DFT results

Mn2OF2 (Pna2_1) by a study of an altermagnet's splitting in HSE06 (with r²SCAN+U's k-mesh correction) => mean altermagnetic spin-splitting energy calculated with the HSE06 hybrid functional 0.015 eV
Ba2Mn3Sb2Te2 (P-4m2) by r2SCAN => ΔHf -0.97 eV atom⁻¹